First-principles data

At the r²SCAN+D4 level, the (100) surface of MgZn5O6 (C2/m) (19.1 Å film) shows a calculated band gap of 1.69 eV.
According to PBEsol, the RhAl3S6(11-20) surface (R-3, #148) (9.0 Å thick film) has an electron affinity of 5.74 eV.
According to PET-OMAD-S (machine-learned potential), the Mg4IrPtIn2(11-20) surface (P-6m2, #187) (9.2 Å thick film) has a surface energy of 1.03 J/m2.
According to LDA (VWN), the NaCl-type CeSb(001) surface (15.7 Å thick film) (remark: doubtful: it includes the strain energy of another functional's geometry) has a surface energy of 0.77 J/m2.
At the PBEsol level, Sc2SbBi (R-3m, #166) shows a density of states within about 0.4 eV of the Fermi level of 0.226 states/eV per atom.
According to optB88-vdW, a Cd-for-Ga substitution (site 2 of 4) in In2Ga4P5As (P3m1, #156) (site fraction 1/16) (remark: doubtful: it includes the strain energy of another functional's geometry) has a substitution energy of 1.09 eV.
At the PBEsol level, a neutral vacant Pd site in Y2PdAg (P4/mmm, #123) (32-atom host supercell) shows a density of states within about 0.4 eV of the Fermi level of 0.778 states/eV per atom.
At the PBEsol level, the SrCuGe(001) surface (P2_13, #198) (12.9 Å thick film) shows a density of states within about 0.2 eV of the Fermi level of 0.574 states/eV per atom.
According to r2SCAN, a neutral native Mn interstitial in Ba2PoMnO6 (Fm-3m, #225) (40-atom supercell, referenced to the pure elements) (remark: not the ground state) has a formation energy of 2.02 eV.
According to HSE06, a neutral Hf vacancy (site 3 of 3) in a sheet of Hf2SSe3 (36-atom cell) (remark: doubtful) has a work function of 6.16 eV.
According to r2SCAN, a neutral vacant F site (12-fold site) in β2-Na2ThF6 (27-atom host supercell) has a mean outward shift of the defect site's first shell of neighbours of -0.038 Å and a largest shift of a host atom of 0.174 Å.
According to SevenNet-l3i5 (machine-learned potential), SrOs2O6 (P-31m, #162) has a formation energy of -1.49 eV/atom.
According to r2SCAN, neutral interstitial Li in HgBa2CuO4 (P4/mmm, #123) (32-atom host supercell) has a density of states within about 0.4 eV of the Fermi level of 0.190 states/eV per atom.
At the r2SCAN level, the Li3YAs2(11-20) surface (P-3m1, #164) (12.6 Å thick film) shows a surface energy of 0.94 J/m2.
At the PBEsol level, Zn12SbAs7O24 (P1, #1) shows a transverse speed of sound in a polycrystal of 1.862 km/s and an elastic Debye temperature of 246.9 K.
According to vdW-DF-C09, HgZnS2 (Pmc2_1, #26) has a transverse speed of sound in a polycrystal of 1.706 km/s and an elastic Debye temperature of 202.9 K.
According to optB86b-vdW, Co2Sn3 (P63/mmc) has a density of states within about 0.2 eV of the Fermi level of 0.738 states/eV per atom.
At the HSE06 level, a Cd-for-Al substitution (site 6 of 7) in GaAl7P3As5 (Pm, #6) (site fraction 1/14) (remark: doubtful: it includes the strain energy of another functional's geometry) shows a substitution energy of 2.07 eV.
At the HSE06 level, Ta2IrGa3 (P6_3/mmc, #194) shows a density of states within about 0.4 eV of the Fermi level of 0.399 states/eV per atom.
At the r²SCAN+SOC level, VW5Mo6 (Immm) shows a calculated band gap of 0.00 eV.
According to PET-OMat-S (machine-learned potential), Sc2Rh3Ga (P-3m1) has a shear modulus (Hill average) of 65.59 GPa, a Young's modulus (Hill average) of 171.3 GPa, an elastic constant C11 of 235.5 GPa, an elastic constant C12 of 103.6 GPa, an elastic constant C13 of 101.2 GPa and an elastic constant C33 of 239.5 GPa.
According to r2SCAN, YNiGa2 (Cmcm, #63) has a bulk modulus of 100 GPa.
At the PBEsol level, TaRuFeAl (F-43m) shows a calculated smallest direct gap of 0.299 eV.
At the OFR2 level, Ti4Nb3 (I4/mmm, #139) shows a density of states within about 0.2 eV of the Fermi level of 1.814 states/eV per atom.